Computed values

The reaction O-[C6H15Si]* + MoO2Cl2 → O-MoOCl2(O[C6H15Si])* at a full inhibitor layer of butyl(dimethylamino)dimethylsilane (bound by SiMe2(nBu)(NMe2) + H* → SiC6H15* + C2H7N; 2.1 per nm²), less one molecule per cell, on a-SiO2 with an OH site density of 4.1 sites/nm² (1.45 nm² surface unit cell, gas-phase pressure of 10 Pa) was studied in transition-state theory on rev-vdW-DF2//r2SCAN+rVV10 (remark: not checked against measurements; an unconfirmed saddle; one patch of a glass that a learned potential made; the product can fall back, so it assumes a further step that takes 1 s; the slab has a lower form; with estimated vibrations), where its log10 of the net rate per site in s⁻¹, ignoring competing reactions (250 °C) equals -10.5, its log10 of the net rate per site in s⁻¹, ignoring competing reactions (400 °C) equals -10.8 and its log10 of the net rate per site in s⁻¹, ignoring competing reactions (550 °C) equals -11.4.

The reaction Hf(NEtMe)4 → HfC12H32N4(H)* (in which the surface's O-H bond parts, with what it took from the surface in brackets; Hf(NEtMe)4 = tetrakis(ethylmethylamido)hafnium) on a-Al2O3 with an OH site density of 7.2 sites/nm² (2.22 nm² surface unit cell, gas-phase pressure of 10 Pa) was studied in transition-state theory on optB88-vdW//r2SCAN+rVV10 (remark: r2SCAN+rVV10 missed its lab check on sticking probabilities; includes a surface proton's move; no saddle was found; one patch of a glass that a learned potential made; the product can fall back, so it assumes a further step that takes 1 s; the slab has a lower form), where its log10 of the net rate per site in s⁻¹, ignoring competing reactions (150 °C) equals 4.1, its log10 of the net rate per site in s⁻¹, ignoring competing reactions (250 °C) equals 4.0, its log10 of the net rate per site in s⁻¹, ignoring competing reactions (350 °C) equals 2.0 and its log10 of the net rate per site in s⁻¹, ignoring competing reactions (450 °C) equals -0.7.